Calculated properties

Within HISS, a Bi(Si)-Sb(Si) pair in Si (total spin moment of 0 μB in the +2 charge state and 1 μB in the +1 charge state) (remark: the pair isn't bound at some charges) is found to have a mass-weighted displacement ΔQ between the charge states (+2/+1) of 1.25 amu^½ Å and a largest displacement of an atom between the charge states (+2/+1) of 0.09 Å.
The point defect Ti(Zn) in ZnSe (total spin moment of 1 μB in the +1 charge state and 2 μB in the 0 charge state) was studied in DD-r2SCAN, where its mass-weighted displacement ΔQ between the charge states (+1/0) equals 2.20 amu^½ Å and its largest displacement of an atom between the charge states (+1/0) equals 0.09 Å.
The point defect Mg(C) in C (space group Fd-3m) (total spin moment of 2 μB in the 0 charge state and 1 μB in the -1 charge state) was studied in HSE06 hybrid DFT, where its mass-weighted displacement ΔQ between the charge states (0/-1) equals 0.37 amu^½ Å and its largest displacement of an atom between the charge states (0/-1) equals 0.06 Å.
Within HSE06 hybrid DFT, a Ga-site vacancy close to the Al2O3/In0.5Ga0.5As(110) interface (In0.5Ga0.5As side of interface 2, 9.1 Å in, lower In0.5Ga0.5As (110) face against Al2O3, 4 As first neighbours) (remark: one site in one model; the defect moves or rebonds away from this site; this method missed its lab check; includes rebonding) is found to have a mass-weighted displacement ΔQ between the charge states (+1/-3) of 25.5 amu^½ Å.